First-principles data

* rhombohedral Sn2Ta3Hf3 (No. 155): GGA-PBEsol speed of sound (longitudinal, polycrystalline) 3.526 km s⁻¹, polycrystalline transverse sound velocity 1.345 km s⁻¹, Debye temperature Θ_D from the average sound velocity 168.5 K